DFT results

* monoclinic HfO2 (P21/c), Nb on Hf's site next to a vacancy of O, charge -1, spin 1, on the O site with 4 Hf at a mean 2.20 Å, about C1 symmetry, nucleus: O with 3 Hf at 2.14 to 2.17 Å and 1 Nb at 2.24 Å, 2.24 Å from the atom with the most spin: DFT-HSE06 (remark: the sign means little, as η is near 1) ¹⁷O nuclear quadrupole coupling e²Qq/h 0.60 MHz, η_EFG 0.97